Calculated properties

Within r2SCAN meta-GGA, Ca₂YZrAs₄ (space group #10) is found to have a Ca 3d partial density of states at the Fermi level per eV per Ca atom of 0.15, an Y 4d partial density of states at the Fermi level per eV per Y atom of 0.15, a Zr 4d partial density of states at the Fermi level per eV per Zr atom of 0.16, an As 4s partial density of states at the Fermi level per eV per As atom of 0.003 and an As 4p partial density of states at the Fermi level per eV per As atom of 0.48.
Y₆GaAs₂Se₃ (space group #12) was studied in r2SCAN meta-GGA, where its magnitude of the As quadrupole coupling constant equals 11.9 MHz and its maximum arsenic nuclear quadrupole resonance (NQR) frequency equals 6.00 MHz.
Ba3(PO4)2 (space group R-3m) was studied in r2SCAN meta-GGA, where its single-crystal elastic constant C11 equals 130 GPa, its single-crystal elastic constant C12 equals 62.2 GPa, its single-crystal elastic constant C13 equals 48.4 GPa, its single-crystal elastic constant C33 equals 146 GPa, its single-crystal elastic constant C44 equals 39.9 GPa and its single-crystal elastic constant C14 equals -10.9 GPa.
NiIrSb (space group P4/nmm) was studied in r2SCAN meta-GGA, where its optical dielectric constant (real part, 633 nm) equals 3.8 and its ε″(633 nm) equals 22.
CaLa2MgO (space group P4/mmm) was studied in r2SCAN+rVV10, where its DOS at E_F equals 0.78 per eV per atom.
Within r2SCAN meta-GGA, Hf₆FeGe₂ (space group #189) is found to have a Drude plasma frequency of 3.07 eV, a Fermi velocity v_F (rms) of 2.88 ×10⁵ m/s, an electrical resistivity times electron MFP of 16.9 ×10⁻¹⁶ Ω m², an ω_p,min of 2.17 eV, a largest principal plasma frequency of 4.34 eV and a product of resistivity and electron mean free path along the most favourable axis of 8.91 ×10⁻¹⁶ Ω m².
SrLa₄ (space group #139) was studied in r2SCAN meta-GGA, where its shear modulus G equals 13.1 GPa, its modulus of elasticity equals 32.4 GPa, its Poisson coefficient equals 0.24, its crystal density equals 5.10 g/cc, its bulk modulus B equals 20.4 GPa and its universal anisotropy index (5G_V/G_R + K_V/K_R − 6) equals 1.1.
Within HSE06 hybrid DFT, C₃H₇CdNO₆ (space group #33) is found to have a theoretical E_g (direct) of 6.64 eV and a theoretical E_g^SOC of 6.64 eV.
Within r2SCAN meta-GGA, Y₃InC₃ (space group #51) is found to have an indium electric field gradient (V_zz) of -12.1 ×10²¹ V/m², a η of the EFG at In of 0.06, a magnitude of the In quadrupole coupling constant of 226 MHz and a maximum indium nuclear quadrupole resonance (NQR) frequency of 37.6 MHz.
Within r2SCAN shifted to the HSE06 gap, SrY₂Si₃O₁₀ (space group #11) is found to have an index of refraction along b at a wavelength of 589 nm of 1.70, a n (λ = 589 nm, E at 50° to a) of 1.72 and an index of refraction at 589 nm for light polarized 34° from the c-axis of 1.72.
ZrTa2B4 (space group Immm) was studied in r2SCAN meta-GGA, where its reflectance at 450 nm equals 46 %, its reflectance at 550 nm equals 52 %, its reflectance at 633 nm equals 53 % and its reflectance at 650 nm equals 53 %.
Within r2SCAN meta-GGA, ZrZn₇ (space group #123) is found to have a 4d orbital population per Zr atom (occupied states) of 4.2, a centroid of the occupied Zr 4d PDOS (E_F = 0) of -2.14 eV, a 3d orbital population per Zn atom (occupied states) of 10 and a centroid of the occupied Zn 3d PDOS (E_F = 0) of -7.94 eV.